Simulation summary

With HSE, we obtain for W_C in cubic diamond (carbon) (charge state -1, 1 unpaired electron) (remark: rough, as its electronic state depends on the k-points) a distance between W and its 4 nearest C neighbours of 1.86 Å.
With r²SCAN, we obtain for W_C in 4H-carborundum (4H, hexagonal C site, q=+3, 1 unpaired e⁻, W displaced into a vacancy–interstitial pair-like geometry) a W–C distance (3rd to 4th nearest C among the neighbors of W and of its initial site) of 2.40 Å, a radial force constant for the 3rd to 4th shortest W–C contacts (counting C atoms neighbouring W or its unrelaxed site) of 3.3 eV/Å², a distance r(W–Si) to the 4th–5th closest Si (counting the neighbours of W and those of its starting position) of 2.46 Å, a longitudinal spring constant between tungsten and its 4th through 5th nearest silicon atoms among the neighbors of its relaxed and initial positions of 9.2 eV/Å², a distance r(W–Si) to the 6th nearest Si (counting atoms neighbouring W or its site before relaxation) of 3.50 Å and a W–Si stretching force constant for the 6th nearest Si among the neighbors of W and of its initial site of -2.2 eV/Å².